sapphire (Al2O3), Ir at an interstitial site (Ir(i)), charge -2, spin 1/2, about C1 symmetry, nucleus: Ir with 4 Al at 2.21 to 2.53 Å and 4 O at 2.28 to 2.51 Å, part of the defect and with the most spin | r2SCAN on HSE06 geometries (remark: transition-metal guests' couplings missed their lab check; a lower, rearranged state exists; the orbital term is left out, and may be large; the isotropic part lacks core polarization; in a test radical the isotropic part was over 25% off the all-electron value) | anisotropic ¹⁹³Ir hyperfine constant b (A∥ = a + 2b) 7.96 MHz